Computed values

Rh₂Al₂Si (space group P3̄m1, trigonal) was studied in r²SCAN, where its magnetization M equals 0.00 μB per atom.
Within r2SCAN, from the optical spectrum, BaCu₂Sb₂ (space group P4/nmm, tetragonal) is found to have an intraband plasma energy ħω_p of 4.53 eV.
Within HSE, Cu2ZnSiSe4 (space group I-4) is found to have a theoretical smallest direct gap of 1.93 eV. In experiments on Cu2ZnSiSe4 (wurtz-stannite, Pmn21), the smallest direct gap is 2.35 eV (300 K).
Th₂Rh (space group I4/mcm, tetragonal) was studied in r²SCAN, where its theoretical band gap equals 0.00 eV.
YRh₃Si₂ (space group P6/mmm, hexagonal) was studied in r2SCAN+rVV10, where its current spin polarization P (majority minus minority) equals 0.0 %, its r.m.s. velocity on the Fermi surface equals 7.70 10⁵ m/s, its minimum plasma energy ħω_p over all directions equals 2.88 eV, its ρλ equals 17.2 10⁻¹⁶ Ω m², its resistivity–mean free path product along the most favorable axis equals 8.2 10⁻¹⁶ Ω m² and its ρλ figure of merit along the least favorable axis equals 38.8 10⁻¹⁶ Ω m².
Within r²SCAN, Ag₃SbTe₄ (space group I4̄2m, tetragonal) is found to have a magnetization M of 0.00 μB per atom.
NaCu₂S₂ (space group R3̄m, rhombohedral) was studied in r2SCAN+rVV10, where its magnetization M equals 0.00 μB per atom.
Within r²SCAN, K₂Pb₂O₃ (space group I2₁3, cubic) is found to have a hydrostatic piezoelectric strain constant of 0.0 pC/N, a largest shear component of the piezoelectric tensor d_ij of 0.9 pC/N and a maximum thickness-shear mode (TSM) coupling k² of 0.0 %.